Task: estimate the DFT-r2SCAN result for Mg5NbRh6 (Cmmm).
Answer: ωp 4.75 eV, √⟨v_F²⟩ 5.76 ×10⁵ m/s, ρ0 × λ 13.2 ×10⁻¹⁶ Ω m², lowest plasma frequency ωp 4.51 eV, ωp,max 5.12 eV and ρ0λ along the best axis 11.6 ×10⁻¹⁶ Ω m²

Q: What does DFT-r2SCAN give for Mg5Pr4Ge6 (Cmc2_1, No. 36)?
A: The ωp is 0.97 eV, the √⟨v_F²⟩ is 3.15 ×10⁵ m/s, the ρ0 × λ is 178 ×10⁻¹⁶ Ω m², the lowest plasma frequency ωp is 0.72 eV, the ωp,max is 1.18 eV and the ρ0λ along the best axis is 124 ×10⁻¹⁶ Ω m².